When In_i in B2Nb [P6/mmm] is calculated with r²SCAN (remark: not checked against measurements; the ideal crystal is unstable in this method; it pushes an atom of B off its site), the solution energy of In relative to bulk In is 12.11 eV.
We ran r2SCAN ΔSCF on a Be_Ga-S_O pair in beta-Ga2O3 [C2/m] (charge +1, on the Ga site with 4 O at 1.84 to 1.87 Å and the O site with 3 Ga at 1.84 to 1.94 Å, atom: Be with 3 O at 1.60 to 1.65 Å and 1 S at 2.14 Å, part of the defect) (remark: such values missed their lab check, which had only other elements; functionals differ on Be's initial-state shifts) and found that its initial-state contribution to the Be 1s core-level shift relative to substitutional Be on the Ga site in charge state -1 is 0.68 eV and its final-state contribution to the Be 1s core-level shift relative to Be on the Ga site in charge state -1 is -0.22 eV.
When the reactant-side complex (gas-phase protolysis, AlCl2F + HF → AlClF2 + HCl) (singlet state) is calculated with ωB97M-V//ωB97X-D3(BJ) (remark: not checked against measurements), the enthalpy change from the free reactants at 298 K is -60.5 kJ/mol.
We ran harmonic transition-state theory on RPBE//rev-vdW-DF2 on the reaction Si3H8* → SiH3SiHSiH3* + H* on Ni-terminated δ-Ni2Si(100) (axes b < a < c) precovered with 2.9 CH2CHCH2 per nm² (slab cell with a surface area of 1.05 nm²) (remark: the layer rearranges into a higher form than its reference, and a lower one may exist) and found that its log10 of the reactive sticking coefficient at 300 °C, neglecting site blocking by the layer is -6.5.
When In on Al's site near the interface of Al2O3 on As-terminated In0.5Ga0.5As(001) (5.1 Å into the amorphous Al2O3 from interface 1, the upper As-terminated (001) face of In0.5Ga0.5As against Al2O3, at a site bonded to 5 O, Fermi level at the VBM of In0.5Ga0.5As, against tetragonal In and fcc Al) is calculated with HSE (remark: one site in one model; includes a wider rearrangement of the stack; not converged with the cell's size; a hybrid's energy for a metal is a doubtful reference; not checked against measurements), the defect formation energy E_f for q = -2 is 5.79 eV.
We ran r2SCAN with HSE06 band edges on Sb_Zn in zinc-blende SZn (growth conditions chosen to minimise the dopant's formation energy, chemical potentials of 0 eV (Sb) and -1.46 eV (Zn) referenced to the elements) (remark: an unsure finite-size correction; not checked against measurements) and found that its ΔEf(q = +3) with the Fermi energy at the VBM is -0.34 eV.
When EtOH adsorbed on bare amorphous Al2O3 (adsorbed without dissociation, 0.90/nm²) is calculated with HSE06-D3//r2SCAN+rVV10 (remark: not checked against measurements; one small patch, and a learned potential made the glass; at best metastable, as a reacted form is lower in r2SCAN+rVV10), the adsorbate binding energy Eb (more negative = stronger binding) is -1.53 eV.
When a La_Zr-Y_Zr pair in ordered Hf0.5Zr0.5O2 [Pc] (polar orthorhombic phase, Hf and Zr in alternate (001) planes, charge -1, spin 1/2, about C1 symmetry, nucleus: La with 8 O at 2.29 to 2.94 Å, part of the defect, 2.29 Å from the atom with the most spin) is calculated with DD-PBE0 on HSE06 geometries (remark: this charge is never the stable one; the isotropic part lacks core polarization), the ¹³⁹La isotropic hyperfine coupling constant is 126 MHz and the b(¹³⁹La) (A∥ = a_iso + 2b) is 53.6 MHz.